formula; case; theory; Si-O distance at the transition state (a bond that the reaction forms) [Å]; O-H distance at the transition state (a bond that the reaction forms) [Å]; Si-H distance at the transition state (a bond that the reaction forms) [Å]; O-H distance at the transition state (a bond that the reaction breaks, shorter of two) [Å]; O-H distance at the transition state (a bond that the reaction breaks, longer of two) [Å]; TS bond distance of the Si–Si bond cleaved in the reaction [Å]
hydrogen-terminated silicon (111) with one Si-H bond per top-layer atom; etch step (*Si)3Si(OH) + H2O(g) + H2O(g) → (*Si)2Si(OH)2 + *SiH + H2O(g) (H2O breaking the Si-Si back bond, with a second H2O as the proton's relay), A_cell = 1.15 nm²; r²SCAN+rVV10; 1.75; 1.01; 1.88; 1.28; 1.61; 2.83